Computed values

The Ni_Si defect in 4H-silicon carbide (4H polytype, charge -1, spin 3/2, on the hexagonal site of Si, about C3v symmetry, nucleus: Ni with 4 C at 1.97 to 1.99 Å, part of the defect and with the most spin) was studied in DD-PBE0 on HSE06 geometries (remark: not checked against measurements), where its nuclear quadrupole coupling constant e²qQ/h of ⁶¹Ni equals 1.23 MHz.
The Ni_i defect in α-gallium nitride (charge +2, spin 1, about C3v symmetry, nucleus: Ni with 6 N at 2.08 to 2.33 Å and 6 Ga at 2.29 to 2.63 Å, part of the defect and with the most spin) was studied in r2SCAN on HSE06 geometries (remark: not checked against measurements), where its nuclear quadrupole coupling constant e²qQ/h of ⁶¹Ni equals -1.25 MHz.